Computed values

formula	symmetry	case	functional	remark	substitutional energy [eV]
MgHg3Se2Te2	Pmm2	Cu substituting for Hg (next to 2 Se and 2 Te), 1 in 12	BEEF-vdW	doubtful: it includes the strain energy of another functional's geometry	0.24